First-principles data

The (001) surface plane of tetragonal Nb2Sn [I4/mmm] (thickness t = 13.6 Å) was studied in HSE06 (remark: doubtful: it includes the strain energy of another functional's geometry), where its E_surf equals 3.4 J/m². Within PET-OMat-S (machine-learned potential), the (110) surface plane of tetragonal Ti2TaMn3 [P4/mmm] (thickness t = 8.4 Å) is found to have an E_surf of 2.3 J/m². An atomically thin sheet of triclinic Bi3Sb3S2Te7 [P1] (layer count 2) was studied in HSE06+D3 (remark: doubtful), where its CBM depth below vacuum equals 4.1 eV. The (10-10) surface plane of trigonal Y3As2Bi [P-3m1] (thickness t = 7.2 Å) was studied in HSE06, where its computed band gap equals 0.6 eV. triclinic PtTeS4 [P-1] was studied in B1WC, where its computed band gap equals 1.0 eV. The (010) surface plane of monoclinic InGa2AsSb2 [Cm] (thickness t = 8.6 Å) was studied in HSEsol, where its valence band maximum below the vacuum level equals 5.0 eV. Within GGA-PBEsol, the (110) surface plane of orthorhombic ScHf3Pt2 [Pmc21] (thickness t = 7.9 Å) is found to have a density of states within about 0.2 eV of the Fermi energy of 0.959 states/eV per atom. Within LDA, ZnCdSe4 [P21/c] is found to have a cell volume per atom of 22 Å^3/atom.